First-principles data

We ran r²SCAN on r²SCAN+rVV10 geometries on an Al atom (in CH3AlClO3; bonded to O and Cl, and to 3 O of the surface) of the adsorbed product of the step O-AlMeCl* + O3 → O-AlCl(OOOMe)* (earlier: AlMe2Cl monomer binds at O-H and loses Me as CH4) on hydroxylated α-Al<sub>2</sub>O<sub>3</sub>(0001) slab carrying 15.3 bridging OH groups per square nanometer of surface (adsorption density 0.73 nm⁻²) (remark: the product may have lower forms) and found that its Al Bader charge (ground state) is 2.48 e, its Bader charge on core-ionised Al, counting the hole's positive charge is 2.84 e and its Bader electrons gained by the adsorbate upon core-hole creation (overestimates the charge transfer) is 0.33.